Simulation summary

Compound & Symmetry & System & Functional & Result \\
\hline
K2Mn3(HPO3)4 & R-3m & at 300 K & r2SCAN+U & frequency ω at which the normalized cumulative κ_L of 100 nm grains reaches 50% 74 cm-1; frequency ω at which the normalized cumulative κ_L of 100 nm grains reaches 90% 169 cm-1 \\
herderite (CaBe(PO4)F) & - & for T = 300 K & r2SCAN & κ_lat 3.9 W/(m·K); isotopically pure lattice thermal conductivity 3.9 W/(m·K); lattice thermal conductivity at a crystallite size of 100 nm 3.2 W/(m·K); thermal diffusivity α (lattice only) 1.6 mm²/s; C_V 2.40 MJ/(m³ K); heat-capacity-weighted anharmonic linewidth-to-frequency ratio in percent 1.5 \\
HfP2O6F2 & P-3m1 & holes & r2SCAN + SOC & S (900 K, doping 1e+18 cm⁻³) 754 uV/K; S (900 K, doping 1e+19 cm⁻³) 555 uV/K; S (900 K, doping 1e+20 cm⁻³) 357 uV/K; S (900 K, doping 1e+21 cm⁻³) 162 uV/K \\
caesium difluorophosphate & Pnma & electrons & r2SCAN + SOC & S (300 K, doping 1e+18 cm⁻³) -410 uV/K; S (300 K, doping 1e+19 cm⁻³) -218 uV/K; S (300 K, doping 1e+20 cm⁻³) -71 uV/K \\